crystal  symmetry  theory  result
Mn2Ti3O8  P4332  DFT-r2SCAN  maximum magnetic moment on an individual atom 3.92 Bohr magnetons; saturation magnetization 0.00 T; energy gain of the FM state over the most stable alternative spin configuration -15 meV per magnetic atom
hexagonal MnTi16C8As7  P-6m2, hexagonal  DFT-r2SCAN  crystallographic density D_x 5.61 g cm⁻³; energy above the convex hull of competing phases 78 meV per atom; cohesive energy of the solid 5.90 eV/atom; total DOS at the Fermi energy 0.51 per eV per atom